Calculated properties

r2SCAN predicts that orthorhombic SrScCuSeTe2 [Cmcm] has a directional harmonic mean hole mass ⟨1/m_h*⟩⁻¹ of 0.341 m_e.
r2SCAN predicts that the (0001) surface of Ta2Co3Au2 [R-3m] (13.3 Å film) (remark: doubtful) has a mean density of states in a window of roughly ±0.2 eV centred on E_F of 0.525 states/eV per atom, a spin polarization near E_F of -43.91 % and a maximum atom-resolved spin moment of 1.747 μB.
PBEsol gives monoclinic Ca-Pt-Sn compound Ca2Pt2Sn [C2/m] a mean density of states in a window of roughly ±0.4 eV centred on E_F of 0.470 states/eV per atom.
r²SCAN+SOC predicts that neutral Va_Pd in cubic W-Pd compound WPd12 [Im-3] (periodic cell with 26 atoms) has a mean density of states in a window of roughly ±0.4 eV centred on E_F of 1.029 states/eV per atom.
rMGGAC gives Zr_W (site 1 of 3) in hexagonal W5Mo2C7 (tungsten molybdenum carbide) [P-6m2] (x_Zr = 20%) a mean density of states in a window of roughly ±0.4 eV centred on E_F of 0.277 states/eV per atom.
r2SCAN predicts that the (110) surface of TaCuZn2 [P4mm] (7.9 Å film) has a mean NN distance of 2.569 Å, a film thickness t from the outermost nuclear positions of 6.260 Å and a minimum interatomic distance of 2.483 Å.
HSE06 predicts that the (110) surface plane of orthorhombic In3P2Sb [Cmc21] (film 8.4 angstroms in thickness) has a mean NN distance of 2.566 Å, a film thickness t from the outermost nuclear positions of 7.789 Å and a minimum interatomic distance of 2.486 Å.
HISS gives Zr_Ta (4-fold site) in orthorhombic Ta5B2Ge [Fmmm] (sublattice concentration 1/20) a mean density of states in a window of roughly ±0.4 eV centred on E_F of 0.275 states/eV per atom.